First-principles data

formula; case; method; remark; Ev(doped) − Ev(undoped) for the lowest sublevel of the split edge [eV]; spectral weight of the lowest VBM-derived level [%]; shift caused by doping in the second lowest of the levels split from the top of the valence band [eV]; spectral weight in the next-to-lowest level arising from valence band edge splitting [%]
InP (F-43m) with Ge on 6.25% of the P sites (1.2×10²¹ cm⁻³); periodic array of neutral dopants, at the undoped r2SCAN+rVV10 lattice, no spin-orbit coupling; r²SCAN; not checked against measurements; -0.583; 14; 0.271; 84